DFT results

Zn3SSeTe in Cm (+1.12% shear strain between [001] and [010]) was studied in r2SCAN meta-GGA, where its energy relative to the unstrained cell equals 0.373 meV/atom and its shear stress equals 0.456 GPa.

Cd2Be2S3Se in R3m (uniaxial [1-100] strain of -0.5%) was studied in r2SCAN meta-GGA, where its energy relative to the unstrained cell equals 0.110 meV/atom and its uniaxial stress, positive in tension equals -0.349 GPa.

Within DFT (PBEsol), BiGaF6 in R-3 (-1% equibiaxial strain in (11-20)) is found to have an energy relative to the unstrained cell of 0.542 meV/atom and a mean in-plane stress, positive in tension of -0.572 GPa.

BeZnSTe in R3m ([0001] axis strained by +1.6%, remaining dimensions unchanged) was studied in mBEEF, where its energy relative to the unstrained cell equals 2.789 meV/atom and its uniaxial stress, positive in tension equals 2.463 GPa.

Sr2Li2CoO2S2 in I4/mmm ([001] axis strained by +1.5%, remaining dimensions unchanged) was studied in MACE-MPA-0 (machine-learned potential) (remark: doubtful: it relaxed to a cell whose proportions differ from the given one's by over 8%), where its energy relative to the unstrained cell equals 1.151 meV/atom and its uniaxial stress, positive in tension equals 1.498 GPa.

LiIO3 in P63 (+0.8% biaxial strain in the (0001) plane) was studied in PET-OMAD-S+D3(BJ) (machine-learned potential), where its energy relative to the unstrained cell equals 0.658 meV/atom and its mean in-plane stress, positive in tension equals 1.099 GPa.

KBr2 in C2/m (+4.5% biaxial strain in (100), no Poisson relaxation) was studied in r2SCAN meta-GGA, where its energy relative to the unstrained cell equals 11.41 meV/atom and its mean in-plane stress, positive in tension equals 0.917 GPa.

Within PET-MAD-S 1.6 (machine-learned potential), In2BP3 in I-4m2 (-0.5% biaxial strain in the (001) plane) is found to have an energy relative to the unstrained cell of 0.413 meV/atom and a mean in-plane stress, positive in tension of -0.655 GPa.

Within MACE-MPA-0 (machine-learned potential), Ge3Si7 in R3m (+1.5% equibiaxial strain in (0001)) is found to have an energy relative to the unstrained cell of 5.269 meV/atom and a mean in-plane stress, positive in tension of 2.581 GPa.

Within DFT (PBEsol), Li5CuO4 in C2/m (-1% equibiaxial strain in (100)) is found to have an energy relative to the unstrained cell of 0.936 meV/atom and a mean in-plane stress, positive in tension of -1.624 GPa.

Within r2SCAN meta-GGA, RbK2LaCl6 in R3 (+4.5% uniaxial strain along [0001]) is found to have an energy relative to the unstrained cell of 2.174 meV/atom and a uniaxial stress, positive in tension of 0.445 GPa.

Within DFT (PBEsol), triclinic magnesium pyrovanadate (uniaxial [100] strain of +0.8%) is found to have an energy relative to the unstrained cell of 0.261 meV/atom and a uniaxial stress, positive in tension of 0.853 GPa.

Within DFT (PBEsol), AlBN2 in Pmn21 (-0.5% biaxial strain in the (001) plane) is found to have an energy relative to the unstrained cell of 0.808 meV/atom and a mean in-plane stress, positive in tension of -3.048 GPa.

Sr4ZrPb3O12 in P-1 (+1.6% biaxial strain in (010), no Poisson relaxation) was studied in CHGNet 0.3.0 (machine-learned potential), where its energy relative to the unstrained cell equals 4.742 meV/atom and its mean in-plane stress, positive in tension equals 3.025 GPa.

cubic barium zirconate in Pm-3m (uniaxial [001] strain of -2%) was studied in r2SCAN meta-GGA, where its energy relative to the unstrained cell equals 5.638 meV/atom and its uniaxial stress, positive in tension equals -6.245 GPa.

Within r²SCAN+D3(BJ)-ATM, SnC in P42/mnm (+1% uniaxial strain along [001], other dimensions held) is found to have an energy relative to the unstrained cell of 1.500 meV/atom and a uniaxial stress, positive in tension of 2.848 GPa.

HfMoSi2C4 in P3m1 (+1% equibiaxial strain in (0001)) was studied in HSE06 hybrid DFT, where its energy relative to the unstrained cell equals 3.166 meV/atom and its mean in-plane stress, positive in tension equals 4.096 GPa.

Within PET-MAD-S 1.6 (machine-learned potential), CaMo2O5 in P21/m (+3% biaxial strain in the (100) plane) is found to have an energy relative to the unstrained cell of 15.09 meV/atom and a mean in-plane stress, positive in tension of 5.903 GPa.

Within GFN1-xTB (tight binding), Al4P3As in I-42m ([001] axis strained by +2.4%, remaining dimensions unchanged) is found to have an energy relative to the unstrained cell of 3.792 meV/atom and a uniaxial stress, positive in tension of 2.324 GPa.

palmierite-type Ba3Nb2O8 (-3% equibiaxial strain in (10-10)) was studied in r²SCAN+rVV10, where its energy relative to the unstrained cell equals 15.78 meV/atom and its mean in-plane stress, positive in tension equals -5.025 GPa.

Within DFT (PBEsol), zinc telluride (ZnTe) ([001]–[110] shear strain: +2.25%) is found to have an energy relative to the unstrained cell of 1.421 meV/atom and a shear stress of 0.728 GPa.

Within MACE-MPA-0 (machine-learned potential), A15 niobium-tin in Pm-3n ([001] axis strained by +1.6%, remaining dimensions unchanged) is found to have an energy relative to the unstrained cell of 3.364 meV/atom and a uniaxial stress, positive in tension of 3.492 GPa.

In5GaP5As in P3m1 (+2% biaxial strain in (11-20), no Poisson relaxation) was studied in r2SCAN meta-GGA, where its energy relative to the unstrained cell equals 9.979 meV/atom and its mean in-plane stress, positive in tension equals 3.025 GPa.

1T-HfS2 in P-3m1 (+2.4% shear strain between [1-100] and [11-20]) was studied in r²SCAN+D3(BJ), where its energy relative to the unstrained cell equals 2.516 meV/atom and its shear stress equals 1.516 GPa.